According to OFR2, In2BiSe [R-3m] has a density of states within about 0.2 eV of the Fermi level of 0.383 states/eV per atom and a mean Fermi velocity of 8.901 10⁵ m/s.